Calculated properties

S absorbed interstitially below the stepped Ru(10-15) surface, 1.0 S atoms/nm², most stable site up to 2.15 Å deep
functional: r2SCAN+rVV10 on rescaled rev-vdW-DF2 geometries
remark: the same calculation in rev-vdW-DF2 missed its lab check on pure metals; a host atom moved far off its site; metastable, as a structure with a displaced host atom lies lower
ΔE_abs of S vs. gas-phase H2S − H2 (negative = exothermic): 1.21 eV
E_rel with respect to S_ads: 4.21 eV

subsurface interstitial O under the Si/Ti-terminated TiSi(210) surface, axes b < c < a, 1.0 O atoms/nm², most stable site 2.15 to 4.3 Å deep
functional: RPBE on rescaled rev-vdW-DF2 geometries
remark: the same calculation in rev-vdW-DF2 missed its lab check on pure metals
ΔE_abs of O vs. gas-phase H2O − H2 (negative = exothermic): 1.18 eV
E_rel with respect to O_ads: 2.39 eV

subsurface interstitial C under the N-terminated ε-TaN(10-11) surface, 1.2 C atoms/nm², most stable site up to 2.15 Å deep
functional: RPBE on rescaled rev-vdW-DF2 geometries
remark: the same calculation in rev-vdW-DF2 missed its lab check on pure metals; a host atom moved far off its site; metastable, as a structure with a displaced host atom lies lower
ΔE_abs of C vs. gas-phase CH4 − 2 H2 (negative = exothermic): 2.60 eV
E_rel with respect to C_ads: 0.48 eV

atomic carbon occupying a subsurface interstice of aluminum/ruthenium-terminated RuAl(110), 1.3 C atoms/nm², most stable site up to 2.15 Å deep
functional: r2SCAN+rVV10 on rescaled rev-vdW-DF2 geometries
remark: the same calculation in rev-vdW-DF2 missed its lab check on pure metals; the slab may have a lower magnetic state
ΔE_abs of C vs. gas-phase CH4 − 2 H2 (negative = exothermic): 2.11 eV
E_rel with respect to C_ads: 0.79 eV

interstitial H beneath the TiN(100) surface, 1.4 H atoms/nm², most stable site 2.15 to 4.3 Å deep
functional: rev-vdW-DF2
remark: this method missed its lab check on pure metals
incorporation energy of H with μ_H = ½ E(H2) (gas-phase molecule, negative if exothermic): 2.36 eV

interstitial B beneath the Si-terminated (011) surface of MnP-type RhSi, axes b < a < c, 1.3 B atoms/nm², most stable site 2.15 to 4.3 Å deep
functional: r2SCAN+rVV10 on rescaled rev-vdW-DF2 geometries
remark: the same calculation in rev-vdW-DF2 missed its lab check on pure metals
boron absorption energy (gas reference: BH3 minus 3/2 H2, negative for exothermic uptake): 0.26 eV
E_rel with respect to B_ads: 0.27 eV

subsurface interstitial B under the Si-terminated NiSi2(111) surface, 2.0 B atoms/nm², most stable site up to 2.58 Å deep
functional: rev-vdW-DF2
remark: this method missed its lab check on pure metals; a host atom moved far off its site; metastable, as a structure with a displaced host atom lies lower
boron absorption energy (gas reference: BH3 minus 3/2 H2, negative for exothermic uptake): 1.28 eV
E_rel with respect to B_ads: 0.45 eV

interstitial O beneath the Si-terminated C49-TiSi2(021) surface, axes a < c < b, 1.2 O atoms/nm², most stable site 2.37 to 4.73 Å deep
functional: RPBE on rescaled rev-vdW-DF2 geometries
remark: the same calculation in rev-vdW-DF2 missed its lab check on pure metals; the real surface would probably be partly covered by its own adatoms
ΔE_abs of O vs. gas-phase H2O − H2 (negative = exothermic): 2.08 eV
E_rel with respect to O_ads: 3.00 eV

S absorbed interstitially below the stepped Rh(211) surface, 1.4 S atoms/nm², most stable site up to 2.15 Å deep
functional: rev-vdW-DF2
remark: this method missed its lab check on pure metals; a host atom moved far off its site
ΔE_abs of S vs. gas-phase H2S − H2 (negative = exothermic): 0.01 eV
E_rel with respect to S_ads: 2.69 eV

interstitial P atom beneath the Pt(111) surface, 2.1 P atoms/nm², most stable site up to 2.15 Å deep
functional: rev-vdW-DF2
remark: this method missed its lab check on pure metals
phosphorus absorption energy (gas reference: PH3 minus 3/2 H2, negative for exothermic uptake): -1.32 eV
E_rel with respect to P_ads: 1.12 eV

subsurface interstitial H under the ferromagnetic Ni(111) surface, 2.1 H atoms/nm², most stable site 2.15 to 4.3 Å deep
functional: r2SCAN+rVV10 on rescaled rev-vdW-DF2 geometries
incorporation energy of H with μ_H = ½ E(H2) (gas-phase molecule, negative if exothermic): 0.16 eV

F at a subsurface interstitial site of Si-terminated ZrSi2(021), axes c < a < b, 1.6 F atoms/nm², most stable site 2.58 to 5.16 Å deep
functional: rev-vdW-DF2
remark: this method missed its lab check on pure metals
reaction energy for HF(g) → F(absorbed) + ½ H2(g) (negative if exothermic): 1.49 eV
E_rel with respect to F_ads: 2.92 eV

interstitial Cl atom beneath the Mo(100) surface, 1.3 Cl atoms/nm², most stable site 2.15 to 4.3 Å deep
functional: RPBE on rescaled rev-vdW-DF2 geometries
remark: the same calculation in rev-vdW-DF2 missed its lab check on pure metals; metastable, as a structure with a displaced host atom lies over 1 eV lower
reaction energy for HCl(g) → Cl(absorbed) + ½ H2(g) (negative if exothermic): 6.80 eV
E_rel with respect to Cl_ads: 8.71 eV

S at a subsurface interstitial site of Si-terminated NbSi2(10-12), 1.0 S atoms/nm², most stable site up to 2.15 Å deep
functional: r2SCAN+rVV10 on rescaled rev-vdW-DF2 geometries
remark: the same calculation in rev-vdW-DF2 missed its lab check on pure metals; a host atom moved far off its site; metastable, as a structure with a displaced host atom lies over 1 eV lower
ΔE_abs of S vs. gas-phase H2S − H2 (negative = exothermic): 3.17 eV
E_rel with respect to S_ads: 5.36 eV

subsurface interstitial P under the Si-terminated hexagonal MoSi2(10-11) surface, 1.4 P atoms/nm², most stable site 2.15 to 4.3 Å deep
functional: r2SCAN+rVV10 on rescaled rev-vdW-DF2 geometries
remark: the same calculation in rev-vdW-DF2 missed its lab check on pure metals; metastable, as a structure with a displaced host atom lies over 1 eV lower
phosphorus absorption energy (gas reference: PH3 minus 3/2 H2, negative for exothermic uptake): 4.36 eV
E_rel with respect to P_ads: 5.68 eV

interstitial Cl atom beneath the W(100) surface, 1.2 Cl atoms/nm², most stable site 2.15 to 4.3 Å deep
functional: BEEF-vdW on rescaled rev-vdW-DF2 geometries
remark: the same calculation in rev-vdW-DF2 missed its lab check on pure metals
reaction energy for HCl(g) → Cl(absorbed) + ½ H2(g) (negative if exothermic): 8.64 eV
E_rel with respect to Cl_ads: 10.89 eV

atomic sulfur occupying a subsurface interstice of cobalt/silicon-terminated CoSi2(110), 1.2 S atoms/nm², most stable site 2.15 to 4.3 Å deep
functional: r2SCAN+rVV10 on rescaled rev-vdW-DF2 geometries
remark: the same calculation in rev-vdW-DF2 missed its lab check on pure metals; a host atom moved far off its site
ΔE_abs of S vs. gas-phase H2S − H2 (negative = exothermic): 3.84 eV
E_rel with respect to S_ads: 5.18 eV

interstitial Cl atom beneath the Cu(100) surface, 1.7 Cl atoms/nm², most stable site 2.15 to 4.3 Å deep
functional: BEEF-vdW on rescaled rev-vdW-DF2 geometries
remark: the same calculation in rev-vdW-DF2 missed its lab check on pure metals; metastable, as a structure with a displaced host atom lies over 1 eV lower
reaction energy for HCl(g) → Cl(absorbed) + ½ H2(g) (negative if exothermic): 4.24 eV
E_rel with respect to Cl_ads: 5.32 eV

F at a subsurface interstitial site of Si-terminated IrSi(011), axes b < a < c, 1.3 F atoms/nm², most stable site up to 2.15 Å deep
functional: rev-vdW-DF2
remark: this method missed its lab check on pure metals; a host atom moved far off its site
reaction energy for HF(g) → F(absorbed) + ½ H2(g) (negative if exothermic): 2.46 eV
E_rel with respect to F_ads: 4.09 eV

N at a subsurface interstitial site of Al-terminated NiAl(100), 1.5 N atoms/nm², most stable site 2.15 to 4.3 Å deep
functional: r2SCAN+rVV10 on rescaled rev-vdW-DF2 geometries
remark: the same calculation in rev-vdW-DF2 missed its lab check on pure metals; the clean slab may be magnetic
nitrogen absorption energy (gas reference: NH3 minus 3/2 H2, negative for exothermic uptake): 2.40 eV